Calculated properties

[r²SCAN] MgCdTe2 (010) [Cm, #8], slab thickness = 9.2 Å: conduction band minimum below the vacuum level = 3.39 eV